Stillinger-Weber (force field) run on Hg2ZnSeTe2 (I-4m2) finished: lowest zone-centre optic mode frequency (negative when imaginary) = 48.42 cm-1
r2SCAN meta-GGA run on Nb2Ni3Co (No. 166), at a pressure of 7.5 GPa (remark: without LO-TO splitting) finished: highest phonon wavenumber at q = 0 (without LO–TO splitting) = 412 cm-1
optPBE-vdW run on HgAl2SeTe3 (No. 1) finished: ΔEf = -0.47 eV atom⁻¹
DFT (PBEsol) run on CaCdAsH (No. 186) finished: hole conductivity effective mass (directional harmonic mean) = 0.413 m₀, G_VRH = 33.41 GPa, Young's modulus (Voigt–Reuss–Hill average) = 82.30 GPa, single-crystal elastic constant C11 = 102.0 GPa, single-crystal elastic constant C12 = 34.40 GPa